Computed values

| compound | symmetry | case | method | remark | result | expt. |
|---|---|---|---|---|---|---|
| AuSn2Bi | R3m | (11-20) surface, 8.5 Å film | MVS | - | work function 4.2 eV | - |
| Ta2Mo3 | P4/mmm | (110) surface, 9.0 Å film | HSE12s | doubtful: it includes the strain energy of another functional's geometry | surface energy 3.1 J/m2 | - |
| La3Pt4Zn3Cd | Cm | - | r²SCAN | - | density of states within about 0.4 eV of the Fermi level 0.495 states/eV per atom; energy of mixing from La3Pt4Zn4 and La3Pt4Cd4 in the Immm structure 3.396 meV/atom | - |
| (311) GaSc₃ surface | Pm-3m, No. 221 | slab thickness = 7.8 Å | r²SCAN | - | surface energy 1.4 J/m2 | - |
| Cu2ZnSiSe4 | Pmn21 | Ge substituting for Se (site 3 of 3), 1 in 16 | HSE06 | doubtful: this method may have relaxed the cell to another structure than the given one | calculated widest gap near the Fermi level 1.049 eV; calculated gap between filled and empty levels 1.049 eV | undoped Cu2ZnSiSe4 (wurtz-stannite, Pmn21): band gap = 2.2 eV (300 K, indirect) |
| BiSF | Pnma | sheet, 3 layers | rVV10 | - | electron affinity 4.3 eV | - |
| Nb₂ReSe₈W | Pmm2, No. 25 | neutral antisite Re on the Se sublattice (site 4 of 4), 24-atom simulation cell, with respect to the elemental phases | r2SCAN+rVV10 | doubtful | formation energy 4.6 eV | - |
| thallium(III) selenide (Tl₂Se₃) | P-1, No. 2 | substitutional As impurity at the Se site (site 2 of 2), site fraction 1/18 | r²SCAN | doubtful: this method may have relaxed the cell to another structure than the given one | calculated widest gap near the Fermi level 0.327 eV; calculated gap between filled and empty levels 0.327 eV | - |